Computed values

Al2AsSb in R-3m, No. 166 by LAK → density of states N(E) averaged over approximately E_F ± 0.4 eV 0.329 states/eV per atom
Ru2GaP in P4/mmm, No. 123, neutral Ru vacancy, 32-atom simulation cell by GGA-PBEsol (remark: doubtful: the average over energy may be far from the value at the Fermi level itself, and can even change the other way) → density of states N(E) averaged over approximately E_F ± 0.4 eV 0.326 states/eV per atom
Ta3Mo3Al2C4 in P-3m1, No. 164, neutral Mo vacancy (3-fold site), 48-atom simulation cell by HSE → density of states N(E) averaged over approximately E_F ± 0.4 eV 0.304 states/eV per atom
BaPd2P2 in Cmme, No. 67, Co-on-Pd substitution (4-fold site), 1-in-12 replacement by GGA-PBEsol → density of states N(E) averaged over approximately E_F ± 0.4 eV 0.551 states/eV per atom
Ti3Co4Ag in C2/m, No. 12 by WC → density of states N(E) averaged over approximately E_F ± 0.4 eV 0.785 states/eV per atom
La2PdCuGe2 in P-6m2, No. 187, neutral Pd interstitial, 24-atom simulation cell by optB88-vdW → density of states N(E) averaged over approximately E_F ± 0.4 eV 0.580 states/eV per atom
Rh2AgZn3 in Cmmm by HSE → density of states N(E) averaged over approximately E_F ± 0.4 eV 0.150 states/eV per atom
Ru6CoCuAl8 in P4/mmm by N12 (remark: doubtful) → density of states N(E) averaged over approximately E_F ± 0.4 eV 0.606 states/eV per atom